- tetragonal TaNbC2 (P4/mmm): r2SCAN resistivity rise at 300 K 0.39 % per K, resistivity at 77 K 3.1 μΩ cm, resistivity of 8nm wire along best of three axes at 300 K 26 μΩ cm, current weighted mean free path at 300 K 3.4 nm, Drude lifetime at 300 K 3.6 fs, electronic thermal conductivity by Wiedemann Franz at 300 K 34 W/(m K)
- CaYS2 (R-3m): r2SCAN resistivity rise at 300 K 0.37 % per K, resistivity at 77 K 3.1 μΩ cm, resistivity of 8nm wire along best of three axes at 300 K 39 μΩ cm, current weighted mean free path at 300 K 7.9 nm, Drude lifetime at 300 K 10 fs, electronic thermal conductivity by Wiedemann Franz at 300 K 33 W/(m K)
- tetragonal Sc5Ni4Ga (P4/mmm): r2SCAN resistivity rise at 300 K 0.35 % per K, resistivity at 77 K 3.1 μΩ cm, resistivity of 8nm wire along best of three axes at 300 K 19 μΩ cm, current weighted mean free path at 300 K 6.0 nm, Drude lifetime at 300 K 11 fs, electronic thermal conductivity by Wiedemann Franz at 300 K 44 W/(m K)
- orthorhombic HoAuAl (Pnma): r2SCAN resistivity rise at 300 K 0.35 % per K, resistivity at 77 K 7.8 μΩ cm, resistivity of 8nm wire along best of three axes at 300 K 36 μΩ cm, current weighted mean free path at 300 K 5.3 nm, Drude lifetime at 300 K 9.0 fs, electronic thermal conductivity by Wiedemann Franz at 300 K 18 W/(m K)
- tetragonal Ti3Mn2Ag (P4/mmm): r2SCAN resistivity rise at 300 K 0.38 % per K, resistivity at 77 K 3.9 μΩ cm, resistivity of 8nm wire along best of three axes at 300 K 45 μΩ cm, current weighted mean free path at 300 K 6.0 nm, Drude lifetime at 300 K 14 fs, electronic thermal conductivity by Wiedemann Franz at 300 K 25 W/(m K)
- stage-1 KC8: r2SCAN resistivity rise at 300 K 0.57 % per K, resistivity at 77 K 1.3 μΩ cm, resistivity of 8nm wire along best of three axes at 300 K 13 μΩ cm, current weighted mean free path at 300 K 20 nm, Drude lifetime at 300 K 27 fs, electronic thermal conductivity by Wiedemann Franz at 300 K 70 W/(m K)
- orthorhombic BaPd2In3 (Cmcm): r2SCAN resistivity rise at 300 K 0.34 % per K, resistivity at 77 K 9.0 μΩ cm, resistivity of 8nm wire along best of three axes at 300 K 63 μΩ cm, current weighted mean free path at 300 K 5.4 nm, Drude lifetime at 300 K 9.0 fs, electronic thermal conductivity by Wiedemann Franz at 300 K 17 W/(m K)
- tetragonal Ta2CrB2 (P4/mbm): PBEsol + SOC resistivity rise at 300 K 0.43 % per K, resistivity at 77 K 2.6 μΩ cm, resistivity of 8nm wire along best of three axes at 300 K 35 μΩ cm, current weighted mean free path at 300 K 11 nm, Drude lifetime at 300 K 30 fs, electronic thermal conductivity by Wiedemann Franz at 300 K 26 W/(m K)